First-principles data

TiNb<sub>3</sub>C<sub>2</sub>N<sub>2</sub> (I4/mmm), (100)-oriented surface, d<sub>slab</sub> = 6.6 Å | PET-OMat-S (machine-learned potential) | surface energy per unit area: 1.02 J/m^2
RuCo<sub>4</sub>Si<sub>5</sub> (P4/mmm) | r2SCAN meta-GGA | heat of formation: -0.34 eV per atom
monoclinic BaBiO3 (C2/m), Ti substituting for Bi (site 2 of 2), 1 in 6 | HSE06 hybrid DFT (remark: doubtful: it includes the strain energy of another functional's geometry) | substitution energy E<sub>sub</sub>: -6.15 eV
Rb<sub>2</sub>HOBr (P2<sub>1</sub>/m), (010)-oriented surface, d<sub>slab</sub> = 8.8 Å | HSE06 hybrid DFT | EA: 1.21 eV